Simulation summary

[r2SCAN+rVV10] hexagonal HfMoN2 (P-6m2), +1.5% biaxial strain parallel to (11-20): density of states within about 0.2 eV of the Fermi level = 0.547 states/eV per atom
[PBEsol] A15 V3Si (Pm-3n): density of states within about 0.2 eV of the Fermi level = 1.483 states/eV per atom
[optB88-vdW] orthorhombic W2IrPt (Pmm2), (100) biaxial strain, ε∥ = -2.25%, ε⊥ = 0: density of states within about 0.2 eV of the Fermi level = 0.500 states/eV per atom, mean Fermi velocity = 5.266 10⁵ m/s, energy relative to the unstrained cell = 40.87 meV/atom, mean in-plane stress, positive in tension = -20.03 GPa
[PBE] orthorhombic Cu2NiSn (Cmcm), -1% biaxial strain parallel to (001): density of states within about 0.2 eV of the Fermi level = 0.450 states/eV per atom, energy relative to the unstrained cell = 1.905 meV/atom, mean in-plane stress, positive in tension = -1.979 GPa
[PBE] GeSe2, two-dimensional (2D) nanosheet, at the lattice parameters of TiSe2 (remark: doubtful): density of states within about 0.2 eV of the Fermi level = 0.341 states/eV per atom
[PBEsol] omega-Ta: density of states within about 0.2 eV of the Fermi level = 1.040 states/eV per atom, mean Fermi velocity = 4.587 10⁵ m/s, elastic constant C11 = 301.2 GPa, elastic constant C12 = 187.3 GPa, elastic constant C13 = 89.74 GPa, elastic constant C33 = 449.6 GPa
[PBE] tetragonal Nb2CN (P4/mmm), [100] axis strained by +4.5%, remaining dimensions unchanged: density of states within about 0.2 eV of the Fermi level = 0.482 states/eV per atom, mean Fermi velocity = 7.342 10⁵ m/s, energy relative to the unstrained cell = 33.23 meV/atom, uniaxial stress, positive in tension = 20.24 GPa
[PBE] tetragonal SrCaHfIrO6 (I-4), under uniaxial strain of +2.25% in the [100] direction: density of states within about 0.2 eV of the Fermi level = 0.430 states/eV per atom, spin polarisation near the Fermi level = -56.83 %, largest spin moment on one atom = 0.540 μB
[WC] monoclinic Au2PdNiSi4 (Pm): density of states within about 0.2 eV of the Fermi level = 0.374 states/eV per atom
[PBEsol] monoclinic PtNiGeSi (Pm), -1.5% biaxial strain parallel to (010): density of states within about 0.2 eV of the Fermi level = 0.350 states/eV per atom
[LDA] Na2MnSnTe4 (Cm), +3.6% shear strain between [010] and [100]: density of states within about 0.2 eV of the Fermi level = 0.448 states/eV per atom, spin polarisation near the Fermi level = 31.48 %, largest spin moment on one atom = 4.133 μB
[LAK] hexagonal HfAuGe (P-62m), P = 2 GPa: density of states within about 0.2 eV of the Fermi level = 0.610 states/eV per atom
[PBE] breithauptite (NiSb) (P63/mmc), +1.5% biaxial strain in the (0001) plane: density of states within about 0.2 eV of the Fermi level = 0.617 states/eV per atom, mean Fermi velocity = 5.903 10⁵ m/s, energy relative to the unstrained cell = 4.713 meV/atom, mean in-plane stress, positive in tension = 2.659 GPa
[PBE] rhombohedral Ga2NP (R3m), P = 9 GPa: density of states within about 0.2 eV of the Fermi level = 0.072 states/eV per atom
[PBEsol] MnP-type NiSi (Pnma), P = 10 GPa: density of states within about 0.2 eV of the Fermi level = 0.233 states/eV per atom
[PBE] rhombohedral Fe3TeO6 (R3), [0001] axis strained by +1.5%, remaining dimensions unchanged: density of states within about 0.2 eV of the Fermi level = 0.741 states/eV per atom, spin polarisation near the Fermi level = -35.96 %, largest spin moment on one atom = 3.661 μB, energy relative to the unstrained cell = 1.306 meV/atom, uniaxial stress, positive in tension = 2.678 GPa
[PW91] FeCoB2 (I-4m2), +2% uniaxial strain along [100]: density of states within about 0.2 eV of the Fermi level = 0.558 states/eV per atom, spin polarisation near the Fermi level = -44.47 %, largest spin moment on one atom = 1.549 μB
[PBEsol] cubic Ti (Fm-3m), -3% biaxial strain parallel to (110): density of states within about 0.2 eV of the Fermi level = 1.589 states/eV per atom, mean Fermi velocity = 3.674 10⁵ m/s, energy relative to the unstrained cell = 17.78 meV/atom, mean in-plane stress, positive in tension = -5.420 GPa
[WC] orthorhombic ZrPtSi2 (Pmc21), under uniaxial strain of +2% in the [010] direction: density of states within about 0.2 eV of the Fermi level = 0.491 states/eV per atom
[LDA] MoP (P-6m2), -0.8% biaxial strain in the (0001) plane: density of states within about 0.2 eV of the Fermi level = 0.355 states/eV per atom, mean Fermi velocity = 6.715 10⁵ m/s, energy relative to the unstrained cell = 2.225 meV/atom, mean in-plane stress, positive in tension = -3.410 GPa
[PBEsol] trigonal ordered InSb0.75As0.25 (P3m1) (remark: doubtful): density of states within about 0.2 eV of the Fermi level = 0.046 states/eV per atom
[PBE] hexagonal AgIn3 (P-6m2): density of states within about 0.2 eV of the Fermi level = 0.433 states/eV per atom, mean Fermi velocity = 9.883 10⁵ m/s, Drude plasma energy (mean over directions) = 8.068 eV, Drude plasma energy (in the basal plane) = 8.036 eV, Drude plasma energy (along c) = 8.132 eV, resistivity times mean free path, ρλ (mean over directions) = 9.526 10⁻¹⁶ Ω m²
[PBEsol] orthorhombic WGeSi (Cmmm), +1.2% biaxial strain parallel to (001): density of states within about 0.2 eV of the Fermi level = 0.220 states/eV per atom
[PBEsol] tetragonal HfCo2Si2 (I4/mmm): density of states within about 0.2 eV of the Fermi level = 0.541 states/eV per atom
[TPSS] rhombohedral PbZnTe2 (R-3m): density of states within about 0.2 eV of the Fermi level = 0.142 states/eV per atom
[WC] MnFe2 (P-3m1), -3% biaxial strain in the (0001) plane: density of states within about 0.2 eV of the Fermi level = 1.163 states/eV per atom, spin polarisation near the Fermi level = 48.31 %, largest spin moment on one atom = 2.032 μB
[rVV10] CsCl-type LiHg (Pm-3m), +0.75% uniaxial strain along [110]: density of states within about 0.2 eV of the Fermi level = 0.324 states/eV per atom, mean Fermi velocity = 11.36 10⁵ m/s, energy relative to the unstrained cell = 0.091 meV/atom, uniaxial stress, positive in tension = 0.182 GPa
[PBEsol] tetragonal ordered Sn0.5Si0.5InO3 (I4/m): density of states within about 0.2 eV of the Fermi level = 0.280 states/eV per atom
[vdW-DF] Pt3NiGeSi3 (Pm), at 5 GPa: density of states within about 0.2 eV of the Fermi level = 0.266 states/eV per atom
[PBEsol] Li3N-type Na3N (remark: doubtful): density of states within about 0.2 eV of the Fermi level = 0.102 states/eV per atom
[PBE] orthorhombic ordered Cu3Al0.5Ga0.5 (Pmm2), P = 5 GPa: density of states within about 0.2 eV of the Fermi level = 0.309 states/eV per atom
[r2SCAN+rVV10] monoclinic SnMoSe4 (P2/m), at the lattice parameters of SnMoS4: density of states within about 0.2 eV of the Fermi level = 0.516 states/eV per atom